Simulation summary

* K4Ta3BiO12 (Im-3m), neutral Ta vacancy, 40-atom cell: HSE06 (remark: doubtful: the run may have ended in a false, metastable or unconverged electronic or spin state) calculated largest gap near EF 0.801 eV, calculated E_gap (HOMO-LUMO) 0.000 eV, largest atomic spin magnetic moment 0.673 μ_B
* Ba3Sr (Cmcm), (001) surface, 13.7 Å film: PBEsol DOS within ~0.2 eV of EF 1.329 states/eV per atom